AM05 gives Cr4N in #65 (at 5 GPa) an electronic density of states near the Fermi level (within about 0.2 eV) of 1.040 states/eV per atom.
revTPSS predicts that Hf2V3Cu in R-3m has an electronic density of states near the Fermi level (within about 0.2 eV) of 1.101 states/eV per atom.